Ge2SeTe (R-3m), at 0.5 gigapascals | GGA-PBE | a: 4.119 Å | c-axis length: 20.12 Å | ρ_calc: 5.928 g/cm³ | avg. NN distance rNN: 2.880 Å | shortest bond length from Te to its first coordination sphere: 2.974 Å | maximum first-shell Te–neighbour separation r_max: 2.974 Å
In8SSeTe6 (Cmm2), at 4.5 gigapascals | GGA-PBE | a: 7.008 Å | unit-cell edge length b: 11.26 Å | c-axis length: 11.09 Å | ρ_calc: 6.809 g/cm³ | avg. NN distance rNN: 2.871 Å | shortest bond length from In to its first coordination sphere: 2.526 Å
Nb2O6V (P42/mnm) | PBE+U | a: 4.865 Å | c-axis length: 9.227 Å
HfNaSeTe (R3m), at 8 gigapascals | GGA-PBEsol | a: 3.714 Å | c-axis length: 21.38 Å | ρ_calc: 7.958 g/cm³ | avg. NN distance rNN: 2.712 Å | average Na-site bond length (6 nearest neighbors): 2.855 Å
CN3Nb2Ta2 (I4/mmm), at 5 gigapascals | r²SCAN | a: 4.400 Å | c-axis length: 8.823 Å | ρ_calc: 11.70 g/cm³ | avg. NN distance rNN: 2.182 Å | shortest bond length from Ta to its first coordination sphere: 2.200 Å | maximum first-shell Ta–neighbour separation r_max: 2.206 Å
BiF12K2Sb (Cmmm), uniaxial strain ε = -1.5% along [100] | GGA-PBEsol | a: 7.362 Å | c-axis length: 9.950 Å | ρ_calc: 3.753 g/cm³ | avg. NN distance rNN: 2.040 Å
CoMnS (F-43m) | GGA-PBEsol | a: 5.346 Å | ρ_calc: 6.345 g/cm³ | avg. NN distance rNN: 2.315 Å | shortest bond length from Mn to its first coordination sphere: 2.315 Å | maximum first-shell Mn–neighbour separation r_max: 2.315 Å
ScNbO4 (P-4m2) | GGA-PBEsol | a: 3.478 Å | c-axis length: 5.150 Å | ρ_calc: 5.381 g/cm³ | avg. NN distance rNN: 2.003 Å